Simulation summary

interstitial O in amorphous In-Ga-Zn oxide (In:Ga:Zn = 3:1:1) (at a site where it rests at charge 0 as a peroxide ion, with O bonded to Zn at 1.97 Å, Ga at 2.04 Å, and O bonded to In at 2.09 Å, In at 2.19 Å) was studied in r2SCAN meta-GGA (remark: a learned potential made the glass; not checked against measurements, and a related check on crystals missed; one site in one model; includes a lasting rearrangement of the glass), where its ε(0/−2) − E_v equals 0.73 eV. the reaction COOH* → CO* + OH* on Al-terminated NiAl(100) was studied in rev-vdW-DF2 (remark: not checked against measurements), where its energy of reaction with all species adsorbed separately equals -1.33 eV. Within HSE06 hybrid DFT, an Al vacancy near the heterointerface of Al0.25Ga0.75N grown pseudomorphically on GaN(0001) (1.6 Å into Al0.25Ga0.75N from interface 1, Ga-face (0001) GaN against Al0.25Ga0.75N, site bonded to 4 N) (remark: one site in one model; the defect moves or rebonds away from this site; this method missed its lab check; includes rebonding) is found to have a mass-weighted distortion ΔQ (+3/0) of 11.6 amu^½ Å. An O atom (bonded to 3 In at 2.05 to 2.09 Å) in amorphous In-Zn oxide (In:Zn = 2:1) (defect-free, quenched sample 5) was studied in r2SCAN meta-GGA (remark: such values missed their lab check; a learned potential made the glass), where its C_Q(¹⁷O) equals 5.27 MHz and its EFG tensor asymmetry equals 0.30. Within PBEsol on rescaled r2SCAN geometries, one S atom captured by the Si monovacancy in Ni3 Si1 (Pm-3m) (remark: not checked against measurements; the small cell strains the interstitial, raising its energy) is found to have a log10 of the vacancy concentration per host atom required to trap 50% of the S at 100 °C of -77.4, a log10 of the vacancy concentration per host atom required to trap 50% of the S at 400 °C of -43.3 and a log10 of the vacancy concentration per host atom required to trap 50% of the S at 800 °C of -27.5. A surface Hf atom (bonded to 6 O, and to N of the adsorbate; 3.1 Å below the adsorbate-free surface's top heavy atom) beside the adsorbed product of the step O-H* + O-Hf(C5H5)(NMe2)2* → (O)2Hf(C5H5)(NMe2)* + HNMe2 (earlier: HfCp(NMe2)3 binds at O-H and loses NMe2 as HNMe2) on amorphous HfO2 surface with OH at an areal density of 6.7 nm⁻² (at a coverage of 0.84/nm²) was studied in r2SCAN+rVV10 (remark: one small patch, and a learned potential made the glass; the product may have lower forms), where its shortest Hf–O bond length equals 2.07 Å, its longest Hf-O bond distance equals 2.33 Å and its Hf–N bond length to the adsorbate equals 2.29 Å. Within r2SCAN+rVV10, the band of the rock of NH2 bonded to Ga (4 modes per cell) at the reacting site before the step N-H* + HfCl4 → N-HfCl3* + HCl on GaN(10-10) with all Ga on-top sites singly occupied by NH2 and all N on-top sites by H (simulation cell of 1.0 nm²) is found to have an intensity-weighted harmonic frequency ΣI_iω_i/ΣI_i of 847 1/cm and a harmonic vibrational frequency upon H-to-D isotopic substitution of 622 1/cm. Within rev-vdW-DF2//r2SCAN+rVV10, the reaction Ta(NMe2)5 → Ta(NMe2)4* + NMe2* (dissociative adsorption) on clean Ge(100)-p(2×2) with buckled dimers (surface supercell of 1.28 nm²) (remark: not checked against measurements) is found to have a ΔE_ads before reaction (negative if bound) of -0.99 eV, an energy of the product relative to the separated reactants of -1.44 eV and an E(product, best site found) − E(separated reactants) of -1.56 eV. Within rev-vdW-DF2, CH3O adsorbed on Ru(0001) with a precoverage of 2.9 CH2CHCH2 nm⁻² (A = 1.02 nm²) (remark: this method missed its lab check on clean surfaces) is found to have a formation energy relative to CH4(g), H2O(g) and H2(g) of 0.46 eV and a ΔΔE_ads vs. clean surface (positive = weaker binding) of 0.12 eV. Within DD-r2SCAN, V_N–Y_Al in wurtzite AlN (P63mc) (energetically preferred configuration in each charge state) (remark: the spin is unsure; not checked against measurements) is found to have a relaxation volume at charge -1, Fermi level at the top of the valence band of 11.6 Å³, a relaxation volume in charge state -1 with the Fermi level at the conduction band minimum of 4.5 Å³, a linear strain dependence of the formation energy under in-plane biaxial tension on (001), defect charge -1, Fermi level pinned at the valence band edge of -379 meV/%, a minimum ∂E_form/∂ε over orientations, uniaxial tension along [100] with lateral relaxation, charge state -1, Fermi level at E_v of -162 meV/% and a max ∂E_form/∂ε for [100] uniaxial stress, tension positive, maximum taken over orientations, charge state q = -1, ε_F = VBM of -121 meV/%. Within r2SCAN meta-GGA, F on O's site next to Na on Sn's site in alpha-SnO (P4/nmm) (charge 0) is found to have a q_Bader(O) averaged over 2 atoms 2.3 Å from the defect center of -1.32 e, a q_Bader(Sn) averaged over 2 atoms 2.8 Å from the defect center of 1.33 e, a Q_O (Bader, single atom at r = 3.0 Å from the defect centre) of -1.33 e, a Q_Sn (Bader, single atom at r = 3.1 Å from the defect centre) of 1.33 e, a q_Bader(O) averaged over 2 atoms 3.4 Å from the defect center of -1.31 e and a q_Bader(Sn) averaged over 2 atoms 3.8 Å from the defect center of 1.32 e. An Ir_Cd center in hawleyite (CdS) (each chemical potential set to the energy per atom of the pure element) was studied in HSE06 hybrid DFT (remark: a hybrid suits this metal reservoir poorly; not checked against measurements), where its formation energy with the Fermi level at midgap equals 3.12 eV, its ground-state defect charge for E_F − E_V = E_g/2 equals 0.00 e, its formation energy (charge +3, Fermi level at VBM) equals 1.57 eV, its formation energy (charge +2, Fermi level at VBM) equals 1.61 eV, its formation energy (charge +1, Fermi level at VBM) equals 2.13 eV and its formation energy (charge 0, Fermi level at VBM) equals 3.12 eV.